Simulation summary

DFT-HSE06 run on Ga3AlAs3Sb (space group R3m), (11-20) surface, 8.2 Å film finished: theoretical VBM–CBM gap = 1.50 eV
DFT-HSE06 run on YAsO (space group Imm2), (100) surface, 3.9 Å film finished: theoretical VBM–CBM gap = 1.11 eV
DFT-HSE06 run on Sc3InN4 (space group I4/mmm), (100) surface, 4.5 Å film finished: theoretical minimum vertical band gap = 2.274 eV
r2SCAN+D4 run on K₂AgSb (potassium silver antimonide) (space group #63), Cd atom occupying an Ag lattice site, 1 out of 8 (remark: doubtful) finished: total magnetization of the cell = 0.499 μB, largest single-site spin moment (m_max) = 0.042 μB
DFT-r2SCAN run on Ti₂HgBr₄ (titanium mercury bromide) (space group #12), neutral Hg antisite on the Ti site, simulation box of 28 atoms (remark: doubtful: a missing or small moment may come from starting with too little spin, or none) finished: total magnetization of the cell = 0.041 μB, largest single-site spin moment (m_max) = 0.024 μB
optPBE-vdW run on Al₄NAsBiSb (space group #6) (remark: doubtful: it includes the strain energy of another functional's geometry) finished: formation energy = -0.30 eV atom⁻¹
DFT-r2SCAN run on palladium metaarsenate(112̄0) surface (space group #162), 9.8 Å thin film finished: average nearest-neighbor distance = 1.821 angstrom, distance between the top and bottom atomic planes of the slab = 9.081 angstrom, closest atom–atom distance = 1.696 angstrom
vdW-DF2 run on hexagonal ZnIn2S4 (space group P-3m1), Hg substituting for In (6-fold site), 1 in 12 (remark: doubtful: the moment doesn't fit the electron count, so bands are partly filled on this k-mesh) finished: total magnetization of the cell = 0.557 μB, largest single-site spin moment (m_max) = 0.065 μB
DFT-PBEsol run on HfTi2SiO8 (space group Imm2), (010) surface, 9.7 Å film finished: EA = 5.78 eV
HSE03 run on CoTeI, freestanding sheet finished: theoretical gap between the highest occupied and lowest unoccupied levels = 0.000 eV
DFT-r2SCAN run on Sn₂Si₃C₂Ge₃ (space group #119), Pb atom occupying a Si lattice site (next to 4 C), 1 out of 15 finished: a-axis lattice constant = 3.779 angstrom, unit-cell edge length c = 26.94 angstrom, ⟨dNN⟩ (dopant site, 4-fold coordination) = 2.616 angstrom, atomic volume change ΔΩ/Ω0 = 2.912 %
DFT-PBEsol run on Mn3Ge (space group P63/mmc), (10-11) surface, 12.0 Å film (remark: doubtful) finished: average nearest-neighbor distance = 2.446 angstrom, distance between the top and bottom atomic planes of the slab = 11.21 angstrom, closest atom–atom distance = 2.373 angstrom
DFT-HSE06 run on Ti-Ta-Cu compound TiTaCu (space group #129), (100) facet, 9.5 Å thin film finished: work function φ = 3.50 eV
DFT-r2SCAN run on Cu-Al compound Cu₂Al₃ (space group #164), Zn atom occupying a Cu lattice site, 1 out of 12 finished: a-axis lattice constant = 4.113 angstrom, unit-cell edge length c = 5.012 angstrom, ⟨dNN⟩ (dopant site, 11-fold coordination) = 2.660 angstrom, atomic volume change ΔΩ/Ω0 = 1.041 %
HISS run on Y-In-Sn compound Y₂InSn₂ (space group #127), (100) facet, 7.7 Å thin film finished: work function φ = 3.52 eV
rev-vdW-DF2 run on AlIn₄GaSe₆ (aluminum indium gallium selenide) (space group #8) finished: mh* (harmonic average over directions) = 0.151 mₑ, alloy formation enthalpy from the Cm parent compounds In₅GaSe₆ and Al₅GaSe₆ = -0.452 meV per atom